First-principles data

[r2SCAN] La₂Ag₂As₃ (space group C2/m): CBM effective mass = 0.31 m₀